The C_O-Ga_i complex in monoclinic Ga2O3 (global-minimum configuration found for each charge state) was studied in DD-r2SCAN (remark: not checked against measurements), where its P_min (q = +1, EF at VBM), lowest principal value of the elastic dipole tensor Pij (P > 0 for expansion) equals 18.5 eV, its intermediate principal value of the elastic dipole tensor (positive = expansive) for charge state +1, Fermi level at the VBM equals 25.7 eV and its largest principal elastic dipole component, q = +1, Fermi level referenced to and set at the VBM (positive sign for lattice dilation) equals 31.1 eV.
The C_Si-S_O complex in low quartz (SiO2) (global-minimum configuration found for each charge state) was studied in DD-r2SCAN (remark: the supercell may bias an open shell's anisotropy; not checked against measurements), where its P_min (q = +1, EF at VBM), lowest principal value of the elastic dipole tensor Pij (P > 0 for expansion) equals -8.7 eV, its intermediate principal value of the elastic dipole tensor (positive = expansive) for charge state +1, Fermi level at the VBM equals -5.6 eV and its largest principal elastic dipole component, q = +1, Fermi level referenced to and set at the VBM (positive sign for lattice dilation) equals 13.6 eV.
Within HSEsol, the Sb_Sn-Zn_Sn complex in rutile SnO2 [P4_2/mnm] (global-minimum configuration found for each charge state) (remark: not checked against measurements) is found to have a P_min (q = -1, EF at VBM), lowest principal value of the elastic dipole tensor Pij (P > 0 for expansion) of -4.1 eV, an intermediate principal value of the elastic dipole tensor (positive = expansive) for charge state -1, Fermi level at the VBM of -2.1 eV and a largest principal elastic dipole component, q = -1, Fermi level referenced to and set at the VBM (positive sign for lattice dilation) of -1.7 eV.
Within r2SCAN, Ga on Si's site next to interstitial O in 4H-SiC [P63mc] (in its lowest form at each charge) (remark: not checked against measurements) is found to have a P_min (q = +1, EF at VBM), lowest principal value of the elastic dipole tensor Pij (P > 0 for expansion) of 13.8 eV, an intermediate principal value of the elastic dipole tensor (positive = expansive) for charge state +1, Fermi level at the VBM of 15.7 eV and a largest principal elastic dipole component, q = +1, Fermi level referenced to and set at the VBM (positive sign for lattice dilation) of 30.4 eV.